[PBEsol] Li2BaMnV2O8 [P-3], neutral O vacancy (4-fold site), 42-atom cell, from the pure elements: formation energy = 5.44 eV
[MEAM (force field)] Fe2CoNi4 [I4/mmm], (110) surface, 5.2 Å film: surface energy = 2.06 J/m2